First-principles data

TiO [P-62m] (-0.75% biaxial strain in the (0001) plane) was studied in vdW-DF3-opt1 (remark: doubtful: the average over energy may be far from the value at the Fermi level itself, and can even change the other way), where its density of states within about 0.2 eV of the Fermi level equals 0.160 states/eV per atom.

Within HSE, Li2CaGeSe4 [I-42m] (on the lattice of Li2PbGeSe4) is found to have a theoretical band gap of 2.24 eV.

CoGeO3 [Cmcm] (on the lattice of MnGeO3) was studied in r²SCAN, where its magnetic moment equals 0.60 μB per atom.

Within GGA-PBEsol, GdF$_3$ [P6$_3$/m] is found to have a shear modulus (Hill average) of 32.59 GPa, a Young's modulus (Hill average) of 84.36 GPa, an elastic constant C11 of 88.62 GPa, an elastic constant C12 of 50.21 GPa, an elastic constant C13 of 47.18 GPa and an elastic constant C33 of 169.1 GPa.